At the DFT (r2SCAN) level, Au₂Na (Fd3̄m, #227) shows a ρ_calc of 11.48 g/cm3, an energy above the convex hull of competing phases of -66 meV/atom, an E_coh per atom of 3.02 eV atom⁻¹ and a total density of states (TDOS) at EF of 0.26 per eV per atom. According to DFT (r2SCAN), TaCdS₂ (P6₃/mmc, #194) has a width of the transparency window above the lowest plasmon of 0.00 eV, a hyperbolic window width ΔE of 0.18 eV, a CIE 1976 a,b chroma of 11, a CIELAB lightness of 58, a color coordinate a* of -2 and a b* value of -11.